DFT results

optB88-vdW//r2SCAN+rVV10 gives the reaction O-H* + Mo(PhEt)2 → O-Mo(PhEt)(PhEt·H)* (Mo(PhEt)2 = bis(ethylbenzene)molybdenum) on amorphous SiO₂ with 4.1 OH/nm² (in-plane cell area 1.45 nm²) (remark: r2SCAN+rVV10 missed its lab check on barriers; a lower path may exist; an approximate top, which may be no true saddle; one patch of a glass that a learned potential made; the slab has a lower form) an E_a from the adsorbed state of 0.96 eV and a ΔE‡ relative to the separated reactants of -0.50 eV.
PW6B95-D3(BJ)//ωB97X-D3(BJ) predicts that SiHCl₃ + N₂H₄ → SiHCl₂NHNH₂ + HCl (gas-phase protonolysis) (remark: the same calculation in ωB97M-V missed its lab check on activation energies) has an activation enthalpy at 298 K relative to the separated reactants on the singlet surface of 39.7 kJ/mol.